{"formula": "Si3N4-covered Si(001)", "case": "Si atom (bonded to 3 Si at 2.33 to 2.38 Å; 2.3 Å from the defect's centre; 2.6 Å into the Si from the interface) at interstitial H (charge -1; 1.0 Å into the Si from the interface) in a stack", "xc": "PBEsol ΔSCF on HSE06 geometries", "remark": "atoms' shifts narrowly missed their lab check; one small model of the interface; the frozen core made Si's shifts 12% too large in test molecules", "Si 2p core-level shift relative to the mean binding energy inside defect-free Si [eV]": -1.04, "initial-state contribution to the Si 2p core-level shift relative to the mean line position inside the defect-free Si [eV]": -0.92, "final-state contribution to the Si 2p core-level shift relative to the mean line inside defect-free Si [eV]": -0.12}
{"formula": "amorphous SiO2 capped with amorphous Al2O3", "case": "Si atom (bonded to 3 O at 1.63 to 1.65 Å and 1 Si at 2.50 Å; 1.2 Å from the defect's centre; 3.8 Å into the amorphous SiO2 from the interface) at an O vacancy (charge 0; 2.9 Å into the amorphous SiO2 from the interface) in a stack", "xc": "HSE06 ΔSCF", "remark": "atoms' shifts narrowly missed their lab check; one small model of the interface; the frozen core made Si's shifts 12% too large in test molecules", "ΔBE (Si 2p, same atom, with defect minus without) [eV]": -0.44}
{"formula": "ZrO2/SiO2/Si(001)", "case": "Si atom (bonded to 4 Si at 2.37 to 2.40 Å; 6.7 Å from the defect's centre; 1.6 Å into the Si from the Si/SiO2 interface at the channel's upper face) at interstitial H (charge -1; 2.7 Å into the amorphous SiO2 from the SiO2/ZrO2 interface nearest the channel's upper face) in a stack", "xc": "PBEsol ΔSCF on HSE06 geometries", "remark": "atoms' shifts narrowly missed their lab check; one small model of the interface; the frozen core made Si's shifts 12% too large in test molecules", "Si 2p core-level shift relative to the mean binding energy inside defect-free Si [eV]": -0.07, "initial-state contribution to the Si 2p core-level shift relative to the mean line position inside the defect-free Si [eV]": -0.19, "final-state contribution to the Si 2p core-level shift relative to the mean line inside defect-free Si [eV]": 0.12}
{"formula": "HfO2/SiO2 gate stack on Si0.75Ge0.25(001) biaxially strained to Si", "case": "Si atom (bonded to 1 O at 1.64 Å, 1 S at 2.03 Å and 2 Ge at 2.43 to 2.44 Å; bonded to the added S; at the Si0.75Ge0.25/SiO2 interface at the channel's lower face) at a Si dangling bond (backed by two Ge and one O) with added S (charge -1; 0.9 Å into the amorphous SiO2 from the Si0.75Ge0.25/SiO2 interface at the channel's lower face) in a stack", "xc": "HSE06 ΔSCF", "remark": "atoms' shifts narrowly missed their lab check; one small model of the interface; the alloy is an ordered stand-in; the frozen core made Si's shifts 12% too large in test molecules", "Si 2p CLS vs. the mean BE in the defect-free Si0.75Ge0.25 interior [eV]": 0.71}
{"formula": "SiO2 on Si0.5Ge0.5(001) biaxially strained to the Si lattice constant", "case": "Si atom (bonded to 2 O at 1.65 to 1.66 Å and 2 Si at 2.30 to 2.32 Å; 2.5 Å from the defect's centre; 0.8 Å into the Si0.5Ge0.5 from the interface) at interstitial H (charge -1; 3.3 Å into the Si0.5Ge0.5 from the interface) in a stack", "xc": "HSE06 ΔSCF", "remark": "atoms' shifts narrowly missed their lab check; one small model of the interface; the alloy is an ordered stand-in; the frozen core made Si's shifts 12% too large in test molecules", "Si 2p CLS vs. the mean BE in the defect-free Si0.5Ge0.5 interior [eV]": 0.93}
{"formula": "commensurately grown Si0.5Ge0.5 on the (001) surface of silicon", "case": "Si atom (bonded to 3 Si at 2.33 to 2.34 Å and 1 Ge at 2.38 Å; 2.6 Å from the defect's centre; 0.7 Å into the Si from the interface) at interstitial H (charge -1; 0.5 Å into the Si from the interface) in a stack", "xc": "HSE06 ΔSCF", "remark": "atoms' shifts narrowly missed their lab check; one small model of the interface; the frozen core made Si's shifts 12% too large in test molecules", "ΔBE (Si 2p, same atom, with defect minus without) [eV]": -0.51}
{"formula": "nitrided SiO2 film on a 4H-SiC(11-20) substrate", "case": "Si atom (bonded to 4 O at 1.60 to 1.64 Å; 6.0 Å from the defect's centre; 3.5 Å into the amorphous SiO2 from the interface) at interstitial H (charge +1; 0.1 Å into the amorphous SiO2 from the interface) in a stack", "xc": "HSE06 ΔSCF", "remark": "atoms' shifts narrowly missed their lab check; one small model of the interface; the frozen core made Si's shifts 12% too large in test molecules", "ΔBE (Si 2p, same atom, with defect minus without) [eV]": 0.37}
{"formula": "SiO2-covered Si(110)", "case": "Si atom (bonded to 1 O at 1.62 Å and 3 Si at 2.32 to 2.34 Å; bonded to the added O; 3.2 Å into the Si from the interface) at interstitial O (charge 0; 2.0 Å into the Si from the interface) in a stack", "xc": "HSE06 ΔSCF", "remark": "atoms' shifts narrowly missed their lab check; one small model of the interface; the frozen core made Si's shifts 12% too large in test molecules", "Si 2p core-level shift relative to the mean binding energy inside defect-free Si [eV]": 0.69}
{"formula": "amorphous SiO2 capped with amorphous HfO2", "case": "Si atom (bonded to 3 O at 1.67 to 1.71 Å; 2.2 Å from the defect's centre; 0.9 Å into the amorphous SiO2 from the interface) at an O vacancy with added 2 H (charge -2; 1.1 Å into the amorphous HfO2 from the interface) in a stack", "xc": "PBEsol ΔSCF on HSE06 geometries", "remark": "atoms' shifts narrowly missed their lab check; one small model of the interface; the frozen core made Si's shifts 12% too large in test molecules", "ΔBE (Si 2p, same atom, with defect minus without) [eV]": -1.77, "initial-state contribution to the Si 2p core-level shift relative to the same atom without the defect [eV]": -1.21, "screening part of the defect-induced Si 2p core-level shift (same atom, with vs. without the defect) [eV]": -0.56}
{"formula": "Si4O5N2-covered Si(001)", "case": "Si atom (bonded to 1 O at 1.61 Å, 2 N at 1.74 to 1.76 Å and 1 Cl at 2.04 Å; bonded to the added Cl; 1.8 Å into the amorphous Si4O5N2 from the interface) at a Si dangling bond (backed by two N and one O) with added Cl (charge 0; 2.3 Å into the amorphous Si4O5N2 from the interface) in a stack", "xc": "r2SCAN ΔSCF on HSE06 geometries", "remark": "atoms' shifts narrowly missed their lab check; one small model of the interface; the frozen core made Si's shifts 12% too large in test molecules; includes this model's interface dipole", "Si 2p core-level shift relative to the mean binding energy inside defect-free Si [eV]": 3.53}
{"formula": "HfO2/SiO2 on Si(001)", "case": "Si atom (bonded to 3 Si at 2.31 to 2.33 Å and 1 Sb at 2.54 Å; bonded to the added Sb; 2.1 Å into the Si from the Si/SiO2 interface at the channel's upper face) at a Si dangling bond (backed by two Si and one O) with Sb in place of the Si (charge 0; 0.3 Å into the Si from the Si/SiO2 interface at the channel's upper face) in a stack", "xc": "PBEsol ΔSCF on HSE06 geometries", "remark": "atoms' shifts narrowly missed their lab check; one small model of the interface; the frozen core made Si's shifts 12% too large in test molecules", "Si 2p core-level shift relative to the mean binding energy inside defect-free Si [eV]": -0.32, "initial-state contribution to the Si 2p core-level shift relative to the mean line position inside the defect-free Si [eV]": -0.38, "final-state contribution to the Si 2p core-level shift relative to the mean line inside defect-free Si [eV]": 0.06}
{"formula": "cubic Y2O3", "case": "Zr-Si pair (ZrY–SiY), charge 0, on the Y site with 6 O at 2.25 to 2.33 Å, atom: Si with 3 O at 1.70 to 1.71 Å and 3 Y at 2.91 to 3.02 Å, part of the defect", "xc": "PBEsol ΔSCF on r2SCAN geometries", "remark": "such values missed their lab check; the frozen core may make Si's shifts 10 to 20% too large", "Si 2p binding energy minus that of silicon substituting for yttrium in charge state +1 [eV]": -1.47}
{"formula": "SiO2/Si3N4", "case": "Si atom (bonded to 4 N at 1.79 to 1.88 Å and 1 Si at 2.40 Å; bonded to the added Si; 6.2 Å into the amorphous Si3N4 from the other interface) at interstitial Si (charge 0; 6.6 Å into the amorphous Si3N4 from the interface) in a stack", "xc": "HSE06 ΔSCF", "remark": "atoms' shifts narrowly missed their lab check; one small model of the interface; includes a wider rearrangement of the stack; a bond of the stack has broken; the frozen core made Si's shifts 12% too large in test molecules", "ΔE_B(Si 2p) referenced to the average line position inside the a-Si3N4 layer without the defect [eV]": -0.76}
{"formula": "amorphous Hf0.5Zr0.5O2 on amorphous SiO2", "case": "Si atom (bonded to 3 O at 1.60 to 1.65 Å and 1 Si at 2.58 Å; 1.4 Å from the defect's centre; 3.4 Å into the amorphous SiO2 from the interface) at an O vacancy (charge 0; 3.1 Å into the amorphous SiO2 from the interface) in a stack", "xc": "r2SCAN ΔSCF on HSE06 geometries", "remark": "atoms' shifts narrowly missed their lab check; one small model of the interface; the frozen core made Si's shifts 12% too large in test molecules", "ΔE_B(Si 2p) referenced to the average line position inside the a-SiO2 layer without the defect [eV]": -0.45}
{"formula": "SiO2/GaN structure with polar interfaces", "case": "Si atom (bonded to 3 O at 1.62 to 1.65 Å and 1 Ga at 2.48 Å; 1.7 Å from the defect's centre; 1.7 Å into the amorphous SiO2 from the interface at the Ga face (0001) of GaN) at an O vacancy (charge 0; 0.7 Å into the amorphous SiO2 from the interface at the Ga face (0001) of GaN) in a stack", "xc": "r2SCAN ΔSCF on HSE06 geometries", "remark": "atoms' shifts narrowly missed their lab check; one small model of the interface; the frozen core made Si's shifts 12% too large in test molecules", "ΔE_B(Si 2p) referenced to the average line position inside the a-SiO2 layer without the defect [eV]": -1.58}
{"formula": "Si-I", "case": "Se-Au pair (SeSi–AuSi), charge -1, atom: Si with 3 Si at 2.32 to 2.33 Å and 1 Au at 2.34 Å, 2.3 Å from the defect", "xc": "HSE06 ΔSCF on r2SCAN geometries", "remark": "such values missed their lab check; one k-point can split like atoms by about 0.3 eV; the frozen core may make Si's shifts 10 to 20% too large", "Si 2p core-level shift relative to the perfect crystal [eV]": -1.11}
{"formula": "sandwich of non-crystalline SiO2 between TiN(001) slabs (oxygen content raised by 1.7 atoms per nm²)", "case": "Si atom (bonded to 4 O at 1.58 to 1.69 Å; bonded to the added O; 2.8 Å into the amorphous SiO2 from the electrode's outer plane) at interstitial O (1.8 Å into the amorphous SiO2 from the electrode's outer plane) in a stack", "xc": "LAK ΔSCF on r2SCAN geometries", "remark": "atoms' shifts narrowly missed their lab check; one small model of the interface; the frozen core made Si's shifts 12% too large in test molecules", "ΔBE (Si 2p, same atom, with defect minus without) [eV]": 0.16}
{"formula": "hexagonal BN", "case": "vacancy-Si pair (VN–SiB), at the measured lattice, charge -2, atom: Si with 2 N at 1.93 to 1.96 Å and 3 B at 1.94 to 2.29 Å, part of the defect", "xc": "r2SCAN ΔSCF", "remark": "such values missed their lab check; the frozen core may make Si's shifts 10 to 20% too large", "Si 2p binding energy minus that of silicon substituting for boron in charge state +1 [eV]": -6.37, "initial-state contribution to the Si 2p core-level shift relative to substitutional Si on the B site in charge state +1 [eV]": -5.73, "final-state contribution to the Si 2p core-level shift relative to Si on the B site in charge state +1 [eV]": -0.64}
{"formula": "amorphous SiO2 on amorphous InGaZnO4 (model 2)", "case": "Si atom (bonded to 3 O at 1.60 to 1.63 Å and 1 N at 1.74 Å; bonded to the added N; 3.3 Å into the amorphous SiO2 from the interface) at an O vacancy with added N (charge +1; 1.6 Å into the amorphous SiO2 from the interface) in a stack", "xc": "HSE06 ΔSCF", "remark": "atoms' shifts narrowly missed their lab check; one small model of the interface; the frozen core made Si's shifts 12% too large in test molecules", "ΔE_B(Si 2p) referenced to the average line position inside the a-SiO2 layer without the defect [eV]": -0.01}
{"formula": "Al2O3-covered Si(001)", "case": "Si atom (bonded to 1 H at 1.51 Å, 1 O at 1.67 Å and 2 Si at 2.35 to 2.37 Å; bonded to the added H; 0.5 Å into the Si from the interface) at an O vacancy with added 2 H (charge 0; 0.2 Å into the Si from the interface) in a stack", "xc": "PBEsol ΔSCF on HSE06 geometries", "remark": "atoms' shifts narrowly missed their lab check; one small model of the interface; includes a wider rearrangement of the stack; the frozen core made Si's shifts 12% too large in test molecules", "ΔBE (Si 2p, same atom, with defect minus without) [eV]": -1.10, "initial-state contribution to the Si 2p core-level shift relative to the same atom without the defect [eV]": -1.04, "screening part of the defect-induced Si 2p core-level shift (same atom, with vs. without the defect) [eV]": -0.06}
{"formula": "Si3N4/Al0.25Ga0.75N structure with polar interfaces", "case": "Si atom (bonded to 4 N at 1.66 to 1.87 Å; 1.8 Å from the defect's centre; 2.9 Å into the amorphous Si3N4 from the interface at the N face (000-1) of Al0.25Ga0.75N) at an N vacancy (charge +1; 2.3 Å into the amorphous Si3N4 from the interface at the N face (000-1) of Al0.25Ga0.75N) in a stack", "xc": "r2SCAN ΔSCF on HSE06 geometries", "remark": "atoms' shifts narrowly missed their lab check; one small model of the interface; includes a wider rearrangement of the stack; a bond of the stack has broken; a lower structure may be missing; the frozen core made Si's shifts 12% too large in test molecules", "ΔE_B(Si 2p) referenced to the average line position inside the a-Si3N4 layer without the defect [eV]": 0.23}
{"formula": "4H-SiC", "sg": "No. 186", "case": "S-O pair (SC–OC), 4H polytype, charge 0, on the C site with 4 Si at 1.89 Å and the C site with 4 Si at 1.88 to 1.90 Å, atom: Si with 1 O at 1.67 Å, 2 C at 1.88 to 1.91 Å, 2 Si at 2.32 to 2.62 Å and 1 S at 2.58 Å, 1.7 Å from the defect", "xc": "HSE06 ΔSCF on r2SCAN geometries", "remark": "such values missed their lab check; the frozen core may make Si's shifts 10 to 20% too large", "Si 2p core-level shift relative to the same site in the perfect crystal [eV]": -0.34, "Si 2p core-level binding energy shift relative to the average over Si sites in the perfect crystal [eV]": -0.36}
{"formula": "zinc-blende SiGe", "case": "Ru replacing Si (RuSi), an ordered alloy, charge 0, atom: Si with 4 Ge at 2.40 to 2.41 Å, 3.9 Å from the defect", "xc": "r2SCAN ΔSCF", "remark": "such values missed their lab check; metastable, as the same atoms form a lower defect; one k-point can split like atoms by about 0.3 eV; the frozen core may make Si's shifts 10 to 20% too large", "Si 2p core-level shift relative to the perfect crystal [eV]": -0.09, "Si 2p initial-state CLS vs. defect-free bulk [eV]": -0.06, "screening contribution to the Si 2p binding-energy shift with respect to the pristine crystal [eV]": -0.03}
{"formula": "SiO2 on Si0.75Ge0.25(001) biaxially strained to the Si lattice constant", "case": "Si atom (bonded to 3 Si at 2.33 to 2.34 Å and 1 Ge at 2.37 Å; 2.6 Å from the defect's centre; 8.9 Å into the Si0.75Ge0.25 from the interface) at interstitial H (charge -1; 8.9 Å into the Si0.75Ge0.25 from the interface) in a stack", "xc": "PBEsol ΔSCF on HSE06 geometries", "remark": "atoms' shifts narrowly missed their lab check; one small model of the interface; the alloy is an ordered stand-in; the frozen core made Si's shifts 12% too large in test molecules", "ΔBE (Si 2p, same atom, with defect minus without) [eV]": -0.46, "initial-state contribution to the Si 2p core-level shift relative to the same atom without the defect [eV]": -0.43, "screening part of the defect-induced Si 2p core-level shift (same atom, with vs. without the defect) [eV]": -0.03}
{"formula": "alpha-Al2O3", "sg": "R-3c", "case": "Ca on Al's site next to Si on Al's site, charge 0, atom: Si with 6 O at 1.81 to 1.83 Å, part of the defect", "xc": "r2SCAN ΔSCF", "remark": "such values missed their lab check; the frozen core may make Si's shifts 10 to 20% too large", "Si 2p binding energy minus that of silicon substituting for aluminum in charge state +1 [eV]": -0.59, "initial-state contribution to the Si 2p core-level shift relative to substitutional Si on the Al site in charge state +1 [eV]": -0.57, "final-state contribution to the Si 2p core-level shift relative to Si on the Al site in charge state +1 [eV]": -0.02}
{"formula": "HfO2-covered Si(001)", "case": "Si atom (bonded to 1 O at 1.74 Å and 2 Si at 2.42 to 2.43 Å; 0.0 Å from the defect's centre; 0.1 Å into the Si from the interface) at a Si dangling bond (backed by two Si and one O) (charge -1; 0.1 Å into the Si from the interface) in a stack", "xc": "r2SCAN ΔSCF on HSE06 geometries", "remark": "atoms' shifts narrowly missed their lab check; one small model of the interface; the frozen core made Si's shifts 12% too large in test molecules", "Si 2p core-level shift relative to the mean binding energy inside defect-free Si [eV]": -0.25}
{"formula": "baddeleyite-type HfO2", "case": "Si-In pair (SiHf–InHf), charge -1, atom: Si with 4 O at 1.63 to 1.71 Å, part of the defect", "xc": "HSE06 ΔSCF on r2SCAN geometries", "remark": "such values missed their lab check; the frozen core may make Si's shifts 10 to 20% too large", "Si 2p binding energy minus that of silicon substituting for hafnium in charge state 0 [eV]": -0.33}
{"formula": "coherently strained Si on Si0.75Ge0.25(001)", "case": "Si atom (bonded to 3 Si at 2.36 Å and 1 Ge at 2.40 Å; 4.1 Å from the defect's centre; 7.6 Å into the Si0.75Ge0.25 from the interface) at interstitial H (charge +1; 8.2 Å into the Si0.75Ge0.25 from the interface) in a stack", "xc": "r2SCAN ΔSCF on HSE06 geometries", "remark": "atoms' shifts narrowly missed their lab check; one small model of the interface; the frozen core made Si's shifts 12% too large in test molecules", "Si 2p CLS vs. the mean BE in the defect-free Si0.75Ge0.25 interior [eV]": 0.28}
{"formula": "diamond-cubic Ge", "sg": "No. 227", "case": "Li-Si pair (Li_i–Si_Ge), at the measured lattice, charge +1, atom: Si with 4 Ge at 2.41 to 2.45 Å and 1 Li at 2.86 Å, part of the defect", "xc": "HSE06 ΔSCF on r2SCAN geometries", "remark": "such values missed their lab check; one k-point can split like atoms by about 0.3 eV; the frozen core may make Si's shifts 10 to 20% too large", "Si 2p binding energy minus that of silicon substituting for germanium in charge state 0 [eV]": 0.30}
{"formula": "Al2SiO5 on (0001) GaN", "case": "added Si atom (bonded to 3 N at 1.70 to 1.71 Å; 1.4 Å into the GaN from the interface at the Ga face (0001) of GaN) at a Ga dangling bond (backed by three N) with Si in place of the Ga (charge +2; 1.4 Å into the GaN from the interface at the Ga face (0001) of GaN) in a stack", "xc": "PBEsol ΔSCF on HSE06 geometries", "remark": "atoms' shifts narrowly missed their lab check; one small model of the interface; the frozen core made Si's shifts 12% too large in test molecules; includes this model's interface dipole", "ΔE_B(Si 2p) referenced to the average line position inside the a-Al2SiO5 layer without the defect [eV]": 1.02, "ΔE_init(Si 2p) relative to the mean binding energy inside defect-free a-Al2SiO5 [eV]": 2.18, "Si 2p final-state shift, referenced to the mean peak position in the interior of the pristine amorphous Al2SiO5 [eV]": -1.16}
{"formula": "w-AlN", "case": "Si-Be pair (SiAl–BeAl), charge 0, atom: Si with 4 N at 1.74 to 1.80 Å, part of the defect", "xc": "HSE06 ΔSCF on r2SCAN geometries", "remark": "such values missed their lab check; the frozen core may make Si's shifts 10 to 20% too large", "Si 2p binding energy minus that of silicon substituting for aluminum in charge state +1 [eV]": -0.68}
{"formula": "Hf0.5Zr0.5O2/SiO2/Si(001)", "case": "Si atom (bonded to 1 O at 1.68 Å and 3 Si at 2.39 to 2.49 Å; 1.3 Å from the defect's centre; 0.3 Å into the Si from the Si/SiO2 interface at the channel's upper face) at an O vacancy (charge 0; 0.1 Å into the amorphous SiO2 from the Si/SiO2 interface at the channel's upper face) in a stack", "xc": "r2SCAN ΔSCF on HSE06 geometries", "remark": "atoms' shifts narrowly missed their lab check; one small model of the interface; the frozen core made Si's shifts 12% too large in test molecules", "Si 2p core-level shift relative to the mean binding energy inside defect-free Si [eV]": 1.36}